{"compound": "α-cristobalite SiO2(101) surface with 4.9 single silanol groups per nm²", "system": "band of the O-H stretch of hydrogen-bonded OH bonded to Hf and Si (one mode per cell) at the reacting site after the step O-Hf(C5H5)(OH)2* + H2O → O-Hf(OH)3* + CpH (earlier: HfCp(NMe2)3 binds at O-H and loses NMe2 as HNMe2, then H2O replaces the grafted group's NMe2 with OH, releasing HNMe2 (twice)), in-plane cell area of 1.6 nm²", "method": "r2SCAN+rVV10", "remark": "not checked against measurements; the product may have lower forms", "IIR per cell (E ⊥ surface) [km/mol]": 150}
{"compound": "aminated monoclinic HfO2(001) with 3.8 bridging NH2 and 3.8 bridging OH per nm²", "system": "band of the antisymmetric N-H stretch of NH2 bonded to two Hf (3 modes per cell) at the reacting site before the step N-H* + HfCl4 → N-HfCl3* + HCl, in-plane cell area of 1.1 nm²", "method": "DFT (PBEsol)", "remark": "not checked against measurements", "IIR per cell (E ⊥ surface) [km/mol]": 5.6}
{"compound": "AlN(10-10), with one NH2 on each top Al and one H on each top N", "system": "band of the antisymmetric Al-N stretch of NH bonded to three Al (one mode per cell) at the reacting site after the step N-H* + Hf(NEtMe)4 → N-Hf(NEtMe)3* + HNEtMe, 0.9 nm² cell", "method": "DFT (PBEsol)", "remark": "not checked against measurements; the product may have lower forms", "IIR per cell (E ⊥ surface) [km/mol]": 2.5}
{"compound": "clean Mo(110)", "system": "band of the antisymmetric Co-C stretch of CH bonded to two C and Co (one mode per cell) at the reacting site after the step CoCp(CO)2 → Co(C5H5)(CO)* + CO*, in-plane cell area of 1.1 nm²", "method": "DFT (PBEsol)", "remark": "not checked against measurements; the product may have lower forms", "IIR per cell (E ⊥ surface) [km/mol]": 0.1}
{"compound": "(0001) surface of β-Si3N4 bearing 6.0 NH2 and 6.0 NH per square nanometer", "system": "band of the rock of NH2 bonded to Si (one mode per cell) at the reacting site before the step N-HfCl2(NH2)* + NH3 → N-HfCl(NH2)2* + HCl (earlier: HfCl4 binds at N-H and loses Cl as HCl, then NH3 replaces the grafted group's Cl with NH2, releasing HCl), in-plane cell area of 1.5 nm²", "method": "DFT (PBEsol)", "remark": "not checked against measurements; less sure, as it couples to atoms that were held", "IIR per cell (E ⊥ surface) [km/mol]": 0.0}
{"compound": "otherwise H-passivated (110) surface of Ge", "system": "band of the bend of GeH bonded to three Ge (4 modes per cell) at the reacting site before the step GeH3* → GeH* + H2(g) (at two bonded surface atoms (Ge-GeH3 and Ge-H)), in-plane cell area of 1.4 nm²", "method": "r2SCAN+rVV10", "remark": "not checked against measurements", "IIR per cell (E ⊥ surface) [km/mol]": 2.5}
{"compound": "amorphous InGaZnO4 surface carrying 6.9 × 10¹⁴ OH/cm²", "system": "band of the bend of OH bonded to Ga and Ti (the lower in wavenumber of 2 such; one mode per cell) at the reacting site after the step O-H* + TiCl4 → O-TiCl3* + HCl, in-plane cell area of 1.2 nm²", "method": "r2SCAN+rVV10", "remark": "not checked against measurements; one small patch, and a learned potential made the glass; the product may have lower forms", "IIR per cell (E ⊥ surface) [km/mol]": 9.9}
{"compound": "clean Ru(0001)", "system": "band of the C-H stretch of CH3 bonded to N (the 5th highest in wavenumber of 5 such; one mode per cell) at the reacting site after the step Hf(NMe2)4 → Hf(NMe2)3* + NMe2*, in-plane cell area of 1.0 nm²", "method": "DFT (PBEsol)", "remark": "not checked against measurements; the product may have lower forms", "IIR per cell (E ⊥ surface) [km/mol]": 0.5}
{"compound": "hydroxylated (0001) surface of α-Al2O3 at a bridging OH coverage of 15.3 nm⁻²", "system": "band of the symmetric Si-C stretch of CH3 bonded to Si (one mode per cell) at the reacting site after the step O-H* + O-SiMe2(NMe2)* → (O)2SiMe2* + HNMe2 (earlier: SiMe2(NMe2)2 binds at O-H and loses NMe2 as HNMe2), in-plane cell area of 1.4 nm²", "method": "DFT (PBEsol)", "remark": "not checked against measurements; the product may have lower forms", "IIR per cell (E ⊥ surface) [km/mol]": 0.0}
{"compound": "Si(100)-(2×1) with 0.5 ML NH2 and 0.5 ML H (one of each on every dimer, NH2 all on one side of the row)", "system": "band of the wag of NH2 bonded to Si (4 modes per cell), in-plane cell area of 1.2 nm²", "method": "rev-vdW-DF2", "remark": "not checked against measurements", "IIR per cell (E ⊥ surface) [km/mol]": 190}
{"compound": "otherwise H-saturated 2×1 Si0.25Ge0.75(001) surface", "system": "band of the antisymmetric deformation of GeH3 bonded to Si (4 modes per cell) at the reacting site after the step Ge2H6(g) → GeH3* + GeH3* (at the two atoms of one dimer (bare Si and bare Si)), in-plane cell area of 2.5 nm²", "method": "r2SCAN+rVV10", "remark": "not checked against measurements; the product may have lower forms", "IIR per cell (E ⊥ surface) [km/mol]": 2.8}